Calculated properties

crystal & symmetry & system & theory & remark & result \\
\hline
4H-carborundum & - & F–O defect pair (F$_\text{i}$–O$_\text{i}$), most stable geometry for each charge state & HSE & not checked against measurements & lowest diagonal component of the elastic dipole tensor in its principal axes, for charge state -1 and a Fermi level at the valence band edge (positive if it swells the crystal) 10.2 eV; second-largest principal value of the elastic dipole tensor P$_{ij}$ at q = -1 with the Fermi level at the valence band edge (positive sign for expansion) 15.1 eV; most positive principal value of the elastic dipole tensor for charge state -1, Fermi level pinned at the VBM (positive for an expansive defect) 45.1 eV \\
SiOCH model surface of methylated a-SiO$_2$ (2.8 Si-CH$_3$/nm², 1.4 OH/nm²) & - & reaction aniline → NHPh* + H* (by N-H scission, opening one of the surface's Si-O bonds), supercell area of 1.45 nm² & HSE06-D3(BJ)//r²SCAN+rVV10 & r2SCAN+rVV10 missed its lab check on barriers; one patch of a glass that a learned potential made; the slab may have a lower form & activation barrier from the adsorbed state 1.48 eV; energy of the transition state with respect to the separated reactants 0.43 eV \\
parallel-plate capacitor of wurtzite-type AlN(0001) with both Au(111) plates grounded & - & 8 cation layers thick, fcc Au strained to match the film, abrupt interfaces, single domain & RPBE on r²SCAN+rVV10 geometries & the same calculation in HSE06 missed its lab check; the electrode is strained by up to 6.6% & Schottky barrier for electrons Φ$_{Bn}$ (P away from the contact) 3.61 eV; φ$_{Bn}$ at the interface where P points from the film into the electrode 2.55 eV; p-type Schottky barrier with polarisation pointing away from the interface 0.70 eV; hole barrier Φ$_h$ at the interface with positive bound polarization charge 1.76 eV \\
a-InGaZnO$_4$ (low density, 5.53 g/cc) & - & In atom (with a share of the trapped electrons; neighbours O at 2.10, 2.18, 2.34 and 2.35 Å; nearest metal In at 3.03 Å; 3.65 Å from the defect) at interstitial H (charge -1; as a hydroxyl; nearest metals Ga at 2.4 Å, In at 2.8 Å, In at 2.8 Å, Ga at 2.9 Å and Zn at 2.9 Å) & r²SCAN & such values missed their lab check, which had only other elements; a learned potential made the glass; it may ionize in a larger cell; metals trap two of the electrons, and in HSE06 such forms are almost never as stable as charge +1; includes a lasting rearrangement of the glass & quadrupole coupling constant C_Q of ¹¹⁵In -354 MHz; asymmetry parameter η of the electric field gradient tensor 0.12 \\
the gas-phase reaction Al(N(CH3)2)(C2H5)2 → Al(C2H5)2 + N(CH3)2 & - & - & ωB97M(2)//PBE0-D3(BJ) & not checked against measurements & molar enthalpy of reaction at 298 K 401.4 kJ mol⁻¹ \\
isolated neutral Pt–Hg diatomic system & - & lowest unrestricted SCF solution located & scalar-relativistic r²SCAN & - & S² expectation value at an internuclear distance of 0.45 Å 1.90; S² expectation value at an internuclear distance of 0.5 Å 0.00; S² expectation value at an internuclear distance of 0.6 Å 0.00; S² expectation value at an internuclear distance of 0.7 Å 0.00; S² expectation value at an internuclear distance of 0.8 Å 0.00; S² expectation value at an internuclear distance of 0.9 Å 0.00 \\
gas-phase dissociative ionization e⁻ + NEtMe → MeN=CH2 + CH3⁺ + 2 e⁻ & - & parent molecule: ethylmethylaminyl radical & r²SCAN-D4//ωB97X-D3(BJ) & not checked against measurements & thermodynamic threshold (T = 0 K) 11.21 eV \\
second intermediate in the aqueous cleavage of the Si-O bond of Si(OSiH3)(OH)2-OSiH3 (a cluster model of SiO2) by HF with acetic acid & - & 3 further explicit waters, etchant at 1 mol/L, its parts already together, associative path; at this point: adduct & ωB97M-V/SMD//B3LYP-D4 & - & WBI(Si–O_leaving) 0.40; IAO-derived charge of the silicon center 1.92 e; IAO atomic charge on the departing O atom -0.86 e; WBI of the newly formed Si–F bond 0.52 \\
Ni adlayer on the mixed Al/Ni-terminated NiAl(110) surface & - & A = 0.94 nm² & r²SCAN+rVV10//rev-vdW-DF2 & not checked against measurements; may include the slab's own magnetism; the program warned about an electronic state & adlayer formation energy per adsorbate at 22.4/nm², with bulk Ni as the reference state 0.34 eV \\
reaction Ru(hfac)(CO)* → Ru(hfac)* + CO* on Ru(0001) & - & hfac: hexafluoroacetylacetonate & RPBE//rev-vdW-DF2 & this method puts whole depositions too far uphill & reaction energy relative to isolated adsorbed species, without coadsorbate interactions 0.11 eV \\
a free-standing (100) film of 8 cation layers cut from rutile (P42/mnm) GeO2 & - & bare & r²SCAN+rVV10 & not checked against measurements & average bond length in cation layer 1 from the surface (averaged over both surfaces) 1.861 Å; average bond length in cation layer 2 from the surface (averaged over both surfaces) 1.885 Å; average bond length in cation layer 3 from the surface (averaged over both surfaces) 1.887 Å; average bond length in cation layer 4 from the surface (averaged over both surfaces) 1.886 Å \\
hexagonal Ni$_3$La$_7$ & P6$_3$mc, hexagonal & r2SCAN-relaxed structure & r²SCAN + SOC & - & ballistic conductance per unit area across the (0001) plane 0.277 ×10¹⁵ S/m²; ballistic conductance per unit area across the (10-10) plane 0.208 ×10¹⁵ S/m²; ballistic conductance per unit area across the (11-20) plane 0.211 ×10¹⁵ S/m²; ballistic conductance per unit area across the (10-11) plane 0.254 ×10¹⁵ S/m² \\
isolated neutral Rb–Tc diatomic system & - & head-on impact, CM-frame energies, lowest electronic state obtained & scalar-relativistic CCSD(T) & not checked against measurements; less sure, as one determinant describes the pair poorly & apsis of the collision at 1 eV 2.325 Å \\
pristine (0001) facet of Co & - & ordered monolayer of the amine C8H19N (R-NH2 → RNH2*, R = octyl), areal density 3.81 nm⁻², 1-molecule supercell & BEEF-vdW on rev-vdW-DF2 geometries & not checked against measurements; uncertain by about 0.2 μB & adsorbate-induced shift in the spin moment of the FM slab -0.2 μB per molecule \\
isolated neutral Sc–Os diatomic system & - & lowest unrestricted SCF solution located & scalar-relativistic r²SCAN & - & number of unpaired electrons (n$_α$ − n$_β$) at r = 1.3 Å 1; number of unpaired electrons (n$_α$ − n$_β$) at r = 1.4 Å 1; number of unpaired electrons (n$_α$ − n$_β$) at r = 1.5 Å 1; number of unpaired electrons (n$_α$ − n$_β$) at r = 1.6 Å 1; number of unpaired electrons (n$_α$ − n$_β$) at r = 1.8 Å 1; number of unpaired electrons (n$_α$ − n$_β$) at r = 2 Å 1 \\
H-terminated Si(100)-(2×1) (one H per dimer atom) & - & band of the C-H stretch of CH2 bonded to C and N (the higher in wavenumber of 2 such; 2 modes per cell) at the reacting site after the step Si-H* + Hf(NEtMe)4 → Si-Hf(NEtMe)3* + HNEtMe, simulation cell of 1.2 nm² & GGA-PBEsol & the product may have lower forms & d$_{avg}$ of the bonds involved in the stretching mode 1.106 Å \\
orthorhombic PdBa & Cmcm, orthorhombic & r2SCAN-relaxed structure, a < c < b & GGA-PBEsol & - & v$_F$ (Fermi-surface average) 4.98 ×10⁵ m/s \\
amorphous indium gallium zinc oxide with an atomic ratio of In:Ga:Zn = 4:1:1 & - & In atom (bonded to 6 O at 2.05 to 2.35 Å), quenched structure 2, no defects & LAK on r²SCAN geometries & such values missed their lab check, which had only other elements; a learned potential made the glass; the sign means little, as η is near 1 & quadrupole coupling constant C_Q of ¹¹⁵In -222 MHz \\
Nb (single atom) / free-standing pristine 1L 1T-SnS$_2$ & - & adsorption site, 48-atom periodic sheet & r²SCAN+rVV10 & the spin state depends on the k-mesh & top filled electronic level, measured from the vacuum level on the side where the atom sits -5.09 eV; bottom empty electronic level, measured from the vacuum level on the side where the atom sits -4.94 eV \\
the reaction PF* → F* + P* on Si-terminated hexagonal MoSi2(10-11) & - & - & harmonic transition-state theory on optB88-vdW//rev-vdW-DF2 & the same calculation in rev-vdW-DF2 missed its lab check on barriers & log10 k$_{fwd}$ (s⁻¹) at 200 °C 9.6; log10 k$_{fwd}$ (s⁻¹) at 300 °C 10.1; log10 k$_{fwd}$ (s⁻¹) at 400 °C 10.5; lg(k$_{rev}$/s⁻¹) at 300 °C, site-normalised, unit coverages -2.0 \\
interstitial N at the coincidence interface of Al3Sc(111) with N-terminated TiN(111) & - & 1 solute per 0.87 nm², 1:4 surface unit cell match, twist angle 0°, TiN strain -3.4% and -3.4% & GGA-PBEsol & the same calculation in r2SCAN missed its lab check; an idealized interface, with no sites tried inside the TiN; the conductor would break within itself first & effect of solute on work of separation, per solute atom, Rice-Wang (positive = cohesion-enhancing, negative = embrittling), Al$_3$Sc-side fracture surface carrying the solute -0.52 eV \\
Sn_6 cluster on the clean α-Al$_2$O$_3$(0001) surface & - & no chemical reaction with the support & rev-vdW-DF2 & the same calculation in r2SCAN+rVV10 missed its lab check; the flat form isn't level & energy of the heaped or upright form less the flat-lying form -0.31 eV \\
isolated slab with 5 metal-atom layers built from bulk P42/nmc Hf$_{0.5}$Zr$_{0.5}$O$_2$ in the (101) orientation & - & orientation given in the axes of a 3.6 × 3.6 × 5.2 Å cell, Hf planes alternating with Zr planes, 4 H$_2$O per surface, in-plane cell area 45 Å² & one-shot HSE06 on r²SCAN+rVV10 orbitals and geometries & not checked against measurements; it may have no barrier to the lower form; only metastable & energy with respect to the bulk monoclinic (P21/c) phase and isolated H$_2$O at 0 K 76.0 meV per cation \\
isolated neutral Se–Nb diatomic system & - & head-on impact, CM-frame energies, lowest electronic state obtained & scalar-relativistic CCSD(T) & not checked against measurements & apsis of the collision at 3000 eV 0.4482 Å \\